Within SevenNet-0 (machine-learned potential), Ba2PtSi in R3m is found to have a ΔHf of -0.8 eV per atom. CuLiMgSSiTe3 in P1 was studied in BEEF-vdW, where its ΔHf equals -0.6 eV per atom. Within rev-vdW-DF2, TiMnTe8 in P422 is found to have a ΔHf of -0.2 eV per atom. Pt4Rb2S3Se3 in P1 was studied in PBEsol, where its ΔHf equals -0.7 eV per atom. Cs2TaF2Br4 in C2/m was studied in SevenNet-0 (machine-learned potential), where its ΔHf equals -2.0 eV per atom. LaPd4Hg in F-43m was studied in MACE-MPA-0 (machine-learned potential), where its ΔHf equals -0.6 eV per atom. Within r2SCAN+SOC, GaGe2Pd8 in Immm (remark: doubtful: it includes the strain energy of another functional's geometry) is found to have a ΔHf of -0.5 eV per atom. Within N12, Ta3V2Re6Si in Cmmm is found to have a ΔHf of -0.3 eV per atom. C14 Ru2Y was studied in PET-OMat-S (machine-learned potential), where its ΔHf equals -0.3 eV per atom. BaScAuTe3 in Cmcm was studied in HSE06 (remark: doubtful: it includes the strain energy of another functional's geometry), where its ΔHf equals -1.3 eV per atom. Within SG4, CaF6Sb in R-3 (remark: doubtful: it includes the strain energy of another functional's geometry) is found to have a ΔHf of -2.8 eV per atom. Within r2SCAN, Se4SiSn2 in Cm is found to have a ΔHf of -0.4 eV per atom. Within HSE06, CdSe5Sn4 in I4/m is found to have a ΔHf of -0.4 eV per atom. Within OFR2, NbTa in R-3m is found to have a ΔHf of 0.1 eV per atom. Within HSE06, Al3Ba2Cu6Eu in C2/m is found to have a ΔHf of -0.2 eV per atom. Ge2NbNi in P4/nmm was studied in PBEsol, where its ΔHf equals -0.4 eV per atom.